Computed values

1. LiSn(NH2)3 (P21/c): HSE06 calculated E_g (direct) 3.78 eV
2. WO2F2 (Cmcm): HSE06 calculated E_g (direct) 5.53 eV
3. KLa2CuTeS3 (Cmcm): HSE06 calculated E_g (direct) 2.37 eV
4. NaTa(BO3)2 (R-3): HSE06 calculated E_g (direct) 6.03 eV
5. Ta2Pt3Se8 (Pbam): HSE06 calculated E_g (direct) 1.32 eV
6. Ge2AsP (Pnma): HSE06 calculated E_g (direct) 0.40 eV
7. SrS7O22 (P1): HSE06 calculated E_g (direct) 6.97 eV
8. Zr2Ni2InSb (P-4m2): HSE06 calculated E_g (direct) 0.20 eV
9. NaCu3Se2 (C2/m): r2SCAN+rVV10 calculated E_g (direct) 0.23 eV
10. GaAlI2Cl2 (Fmm2): HSE06 calculated E_g (direct) 4.37 eV
11. RbAu3Te2 (P-3m1): r2SCAN+rVV10 calculated E_g (direct) 2.06 eV
12. K2InBrCl2 (Immm): HSE06 calculated E_g (direct) 3.57 eV